Simulation summary

crystal; system; method; remark; total electron-impact ionization cross section Q_ion(70 eV) [Å²]; total electron-impact ionization cross section Q_ion(100 eV) [Å²]; total electron-impact ionization cross section Q_ion(200 eV) [Å²]; total electron-impact ionization cross section Q_ion(500 eV) [Å²]; total electron-impact ionization cross section Q_ion(1000 eV) [Å²]
gaseous CHFCl; name: chlorofluoromethyl radical; binary-encounter-Bethe (BEB) theory on G0W0 levels//ωB97X-D3(BJ); not checked against measurements; 6.46; 6.48; 5.37; 3.27; 2.01
gaseous WF2Cl; name: chlorodifluorotungsten; binary-encounter-Bethe (BEB) theory on G0W0 levels//ωB97X-D3(BJ); not checked against measurements; 10.6; 10.6; 8.84; 5.44; 3.37
gaseous GeH2Me; name: dihydrido(methyl)germanium; binary-encounter-Bethe (BEB) theory on G0W0 levels//ωB97X-D3(BJ); not checked against measurements; 7.96; 7.41; 5.51; 3.08; 1.83
gaseous NbPhF4; name: tetrafluoro(phenyl)niobium; binary-encounter-Bethe (BEB) theory on G0W0 levels//ωB97X-D3(BJ); not checked against measurements; 21.4; 21.6; 18.3; 11.3; 7.03
gaseous P4; name: tetraphosphorus; binary-encounter-Bethe (BEB) theory on G0W0 levels//ωB97X-D3(BJ); not checked against measurements; 15.1; 13.7; 9.87; 5.37; 3.15
gaseous TeCl(NMe2); name: chloro(dimethylamido)tellurium; binary-encounter-Bethe (BEB) theory on G0W0 levels//ωB97X-D3(BJ); not checked against measurements; 17.3; 16.4; 12.6; 7.15; 4.28
gaseous SbH3; name: antimony trihydride; binary-encounter-Bethe (BEB) theory on G0W0 levels//ωB97X-D3(BJ); not checked against measurements; 6.17; 5.58; 3.98; 2.15; 1.26
gaseous NiPr2; name: diisopropylaminyl radical; binary-encounter-Bethe (BEB) theory on G0W0 levels//ωB97X-D3(BJ); not checked against measurements; 19.7; 19.2; 15.2; 8.86; 5.35
gaseous Mo(NtBu)2F2; name: bis(tert-butylimido)difluoromolybdenum; binary-encounter-Bethe (BEB) theory on G0W0 levels//ωB97X-D3(BJ); not checked against measurements; 33.4; 33.1; 27.0; 16.2; 9.91
gaseous W(CO)5(N2); name: pentacarbonyl(dinitrogen)tungsten; binary-encounter-Bethe (BEB) theory on G0W0 levels//ωB97X-D3(BJ); not checked against measurements; 23.7; 23.8; 20.0; 12.3; 7.59
gaseous ZrCl3(NHtBu); name: (tert-butylamido)trichlorozirconium; binary-encounter-Bethe (BEB) theory on G0W0 levels//ωB97X-D3(BJ); not checked against measurements; 28.2; 27.3; 21.4; 12.4; 7.46
gaseous Si(allyl)H3; name: (allyl)silane; binary-encounter-Bethe (BEB) theory on G0W0 levels//ωB97X-D3(BJ); not checked against measurements; 12.5; 11.9; 9.16; 5.23; 3.13
gaseous InOI; name: iodooxoindium; binary-encounter-Bethe (BEB) theory on G0W0 levels//ωB97X-D3(BJ); not checked against measurements; 11.1; 10.7; 8.62; 5.19; 3.19
gaseous Se(NMe2)2; name: bis(dimethylamido)selenium; binary-encounter-Bethe (BEB) theory on G0W0 levels//ωB97X-D3(BJ); not checked against measurements; 21.8; 20.9; 16.3; 9.46; 5.70
gaseous Ru(O2CH)3; name: tris(formato)ruthenium; binary-encounter-Bethe (BEB) theory on G0W0 levels//ωB97X-D3(BJ); not checked against measurements; 20.3; 20.8; 17.8; 11.1; 6.92
gaseous Hf(OMe)4(SMe2); name: (dimethyl sulfide)tetramethoxohafnium; binary-encounter-Bethe (BEB) theory on G0W0 levels//ωB97X-D3(BJ); not checked against measurements; 35.1; 34.5; 27.7; 16.5; 10.0
gaseous AlCl(NMe2)2; name: chlorobis(dimethylamido)aluminium; binary-encounter-Bethe (BEB) theory on G0W0 levels//ωB97X-D3(BJ); not checked against measurements; 23.3; 22.5; 17.6; 10.2; 6.14
gaseous SnMe3(dmae); name: (2-dimethylaminoethoxo)trimethyltin; binary-encounter-Bethe (BEB) theory on G0W0 levels//ωB97X-D3(BJ); not checked against measurements; 30.0; 29.1; 22.8; 13.3; 8.02
gaseous ZnF; name: zinc monofluoride; binary-encounter-Bethe (BEB) theory on G0W0 levels//ωB97X-D3(BJ); not checked against measurements; 4.39; 4.58; 4.26; 3.00; 2.00
gaseous GeClI2; name: chlorodiiodogermyl radical; binary-encounter-Bethe (BEB) theory on G0W0 levels//ωB97X-D3(BJ); not checked against measurements; 17.7; 16.2; 11.7; 6.42; 3.78
gaseous Si(vinyl)Cl2; name: dichloro(vinyl)silicon; binary-encounter-Bethe (BEB) theory on G0W0 levels//ωB97X-D3(BJ); not checked against measurements; 15.1; 14.4; 11.0; 6.26; 3.74
gaseous GeMe3(OiPr); name: isopropoxytrimethylgermane; binary-encounter-Bethe (BEB) theory on G0W0 levels//ωB97X-D3(BJ); not checked against measurements; 23.8; 23.1; 18.2; 10.6; 6.38
gaseous BMe2(SiMe3); name: dimethyl(trimethylsilyl)borane; binary-encounter-Bethe (BEB) theory on G0W0 levels//ωB97X-D3(BJ); not checked against measurements; 22.3; 21.2; 16.3; 9.33; 5.60
gaseous BMe2(OPh); name: dimethyl(phenoxy)borane; binary-encounter-Bethe (BEB) theory on Hartree-Fock orbitals with an ωB97M-V threshold; not checked against measurements; 20.7; 20.4; 16.3; 9.65; 5.87